Simulation summary

At the r²SCAN ΔSCF on r²SCAN+rVV10 geometries level, a surface W atom (bonded to 10 W, and to Ga of the adsorbate; level with the adsorbate-free surface's top heavy atom; one of 3 alike) beside reacted GaMe3 (split into CH3Ga (on W) and 2 × CH3 (on W)) on bare W(110) (coverage 0.88 per nm²) (remark: its lab check passed, but had no case like this; other products may be lower) shows a core-level W 4f7/2 binding energy (from the Fermi level, calibrated to one measured line) of 31.01 eV, a core-level W 4f7/2 binding-energy shift (relative to the substrate's own line) of -0.39 eV, an initial-state part of the W 4f7/2 shift (relative to the substrate's own line) of -0.25 eV and a final-state (screening) part of the W 4f7/2 shift (relative to the substrate's own line) of -0.14 eV.
According to r²SCAN+rVV10, a capacitor at V = 0 (film: wurtzite AlN (0001), both electrodes: NiAl (001) with Ni termination) (8 cation planes thick, CsCl-type NiAl strained to fit the film, abrupt single-domain model, planes counted from the interface that the polarization points away from) (remark: not checked against measurements; the electrode is strained by up to 6.0%) has a density of states at the Fermi level in cation plane 1 of 0.0055 per eV per cation, a density of states at the Fermi level in cation plane 2 of 0.0014 per eV per cation, a density of states at the Fermi level in cation plane 3 of 0.00012 per eV per cation, a density of states at the Fermi level in cation plane 4 of 2.2e-05 per eV per cation, a density of states at the Fermi level in cation plane 5 of 4.8e-05 per eV per cation and a density of states at the Fermi level in cation plane 6 of 0.00037 per eV per cation.
According to HSE06 on r²SCAN geometries, an O atom (bonded to 2 Ga and 1 Zn; 2.58 Å from the defect) at an O vacancy (charge +2; the missing O was bonded to 2 In and 1 Ga; nearest metals Ga at 1.9 Å, In at 2.4 Å, In at 2.6 Å, Ga at 3.5 Å and Ga at 3.5 Å) in amorphous InGaZnO₄ quenched at 270 K/ps (remark: such values missed their lab check; a learned potential made the glass; the sign means little, as η is near 1) has a quadrupole coupling C_Q of ¹⁷O of 5.47 MHz.
At the RPBE level, C at the coincidence boundary between Rh (111) and TiN (001) (one solute atom per 1.00 nm², matched at 16:11 surface cells, rotated by 4.3°, TiN strained by 2.4% and -0.8%) (remark: the same calculation in r2SCAN missed its lab check; an idealized interface, with no sites tried inside the TiN) shows a Rice-Wang change in the work of separation per solute atom (negative if embrittling) (solute on the Rh fracture surface) of -0.12 eV.